Computed values

O vacancy with added H near the interface of orthorhombic Hf0.5Zr0.5O2(100) on amorphous SiO2, at a depth of 0.7 Å in orthorhombic Hf0.5Zr0.5O2, measured from interface 1 / HSE (remark: one site in one model; this method missed its lab check) / isotropic hyperfine coupling constant A_iso of the 91Zr nucleus with the most spin density, charge state 0 102.8 MHz